DFT results

Q: What does HSE06 on r²SCAN geometries give for an O atom (bonded to 3 In; 3.01 Å from the defect) at an O vacancy holding one H (charge -1; as H on metal; the missing O was bonded to 1 In, 2 Ga and 1 Zn; nearest metals Ga at 1.6 Å, Ga at 1.8 Å, Zn at 2.5 Å, In at 2.8 Å and Ga at 3.3 Å) in a-In–Ga–Zn–O with cation ratio In:Ga:Zn = 2:3:1 (remark: such values missed their lab check; a learned potential made the glass; metals trap two of the electrons, and in HSE06 such forms are almost never as stable as charge +1)?
A: The C_Q(¹⁷O) is 5.50 MHz.

Q: What does LAK on r²SCAN geometries give for an O atom (bonded to 3 Ga at 1.84 to 1.95 Å) in amorphous In-Ga mixed oxide with a molar In-to-Ga ratio of 1:5 (melt-quench model no. 8, without defects) (remark: such values missed their lab check; a learned potential made the glass)?
A: The C_Q(¹⁷O) is 5.31 MHz.

Q: What does r2SCAN meta-GGA give for an O atom (bonded to 4 Zn; 2.79 Å from the defect) at an O vacancy holding one H (charge -1; as H on metal; the missing O was bonded to 4 Zn; nearest metals Zn at 1.9 Å, Zn at 1.9 Å, Zn at 2.0 Å, Zn at 2.5 Å and In at 3.0 Å) in amorphous In-Zn mixed oxide with a molar In-to-Zn ratio of 1:5 (remark: such values missed their lab check; a learned potential made the glass; it may ionize in a larger cell; metals trap two of the electrons, and in HSE06 such forms are almost never as stable as charge +1)?
A: The C_Q(¹⁷O) is 3.75 MHz and the asymmetry parameter of the nuclear quadrupole interaction is 0.07.

Q: What does LAK on r²SCAN geometries give for an O atom (bonded to 2 In and 1 Zn; to 3 In and 1 Zn without the defect; 3.34 Å from the defect) at interstitial H (charge -1; as a hydroxyl; nearest metals Zn at 2.4 Å, In at 2.6 Å, In at 2.7 Å, Zn at 2.8 Å and In at 2.9 Å) in amorphous In-Zn oxide (In:Zn = 2:1) (remark: such values missed their lab check; a learned potential made the glass; it may ionize in a larger cell; metals trap two of the electrons, and in HSE06 such forms are almost never as stable as charge +1; includes a lasting rearrangement of the glass)?
A: The C_Q(¹⁷O) is 3.00 MHz.

Task: estimate the LAK on r²SCAN geometries result for an O atom (bonded to 1 Ga and 3 Zn at 1.88 to 2.04 Å) in amorphous In-Ga-Zn oxide (In:Ga:Zn = 1:3:6) (defect-free, quenched sample 7) (remark: such values missed their lab check; a learned potential made the glass).
Answer: C_Q(¹⁷O) 2.36 MHz

Task: estimate the LAK on r²SCAN geometries result for an O atom (bonded to 2 Ga and 1 Zn; 3.63 Å from the defect) at an O vacancy (charge 0; the missing O was bonded to 2 Ga and 1 Zn; nearest metals Ga at 1.5 Å, Ga at 1.7 Å, Zn at 2.6 Å, Zn at 3.2 Å and Ga at 3.6 Å) in amorphous Ga-Zn oxide (Ga:Zn = 2:1) (remark: such values missed their lab check; a learned potential made the glass).
Answer: C_Q(¹⁷O) 5.29 MHz

Task: estimate the HSE06 on r²SCAN geometries result for an O atom (bonded to 2 In and 1 Ga; 2.98 Å from the defect) at interstitial H (charge -1; as H on metal; nearest metals In at 1.8 Å, Ga at 2.4 Å, Ga at 2.9 Å, In at 2.9 Å and Zn at 3.0 Å) in a-In–Ga–Zn–O with cation ratio In:Ga:Zn = 3:2:1 (remark: such values missed their lab check; a learned potential made the glass; usually not the lowest form at this charge).
Answer: C_Q(¹⁷O) 5.66 MHz

Task: estimate the LAK on r²SCAN geometries result for an O atom (bonded to 2 Ga and 2 Zn; 3.47 Å from the defect) at an O vacancy holding one H (charge +1; as H on metal; the missing O was bonded to 2 Ga and 2 Zn; nearest metals Zn at 1.7 Å, Ga at 1.9 Å, Ga at 2.3 Å, Zn at 2.4 Å and Ga at 3.4 Å) in a-In–Ga–Zn–O with cation ratio In:Ga:Zn = 1:3:2 (remark: such values missed their lab check; a learned potential made the glass).
Answer: C_Q(¹⁷O) 2.59 MHz

Task: estimate the r2SCAN meta-GGA result for an O atom (bonded to 2 In and 1 Ga; 2.59 Å from the defect) at interstitial H (charge -1; as H on metal; nearest metals In at 1.8 Å, In at 2.3 Å, In at 2.7 Å, In at 3.0 Å and Ga at 3.2 Å) in a-In–Ga–Zn–O with cation ratio In:Ga:Zn = 3:1:1 (remark: such values missed their lab check; a learned potential made the glass; usually not the lowest form at this charge).
Answer: C_Q(¹⁷O) 5.33 MHz and asymmetry parameter of the nuclear quadrupole interaction 0.46

Q: What does r2SCAN meta-GGA give for an O atom (bonded to 1 In, 1 Ga and 1 Zn; 2.73 Å from the defect) at an O vacancy (charge 0; the missing O was bonded to 3 In and 1 Ga; nearest metals In at 1.9 Å, In at 2.1 Å, In at 2.3 Å, Ga at 2.9 Å and Zn at 3.3 Å) in a-In–Ga–Zn–O with cation ratio In:Ga:Zn = 3:1:2 (remark: such values missed their lab check; a learned potential made the glass)?
A: The C_Q(¹⁷O) is 4.20 MHz and the asymmetry parameter of the nuclear quadrupole interaction is 0.35.

Task: estimate the HSE06 on r²SCAN geometries result for an O atom (bonded to 1 In, 2 Ga and 1 Zn; 3.13 Å from the defect) at an O vacancy holding one H (charge -1; as H on metal; the missing O was bonded to 2 Ga and 1 Zn; nearest metals Ga at 1.5 Å, Ga at 1.5 Å, Zn at 2.0 Å, Zn at 3.8 Å and In at 3.8 Å) in a-InGaZnO4 (remark: such values missed their lab check; a learned potential made the glass; metals trap two of the electrons, and in HSE06 such forms are almost never as stable as charge +1).
Answer: C_Q(¹⁷O) 2.22 MHz

Task: estimate the HSE06 on r²SCAN geometries result for an O atom (bonded to 3 In and 1 Ga; to 2 In and 1 Ga without the defect; 3.54 Å from the defect) at interstitial H (charge +1; as a hydroxyl; nearest metals Ga at 2.5 Å, In at 2.5 Å, Ga at 2.7 Å, In at 2.7 Å and Ga at 3.0 Å) in amorphous In-Ga mixed oxide with a molar In-to-Ga ratio of 3:1 (remark: such values missed their lab check; a learned potential made the glass; includes a lasting rearrangement of the glass; the sign means little, as η is near 1).
Answer: C_Q(¹⁷O) -3.15 MHz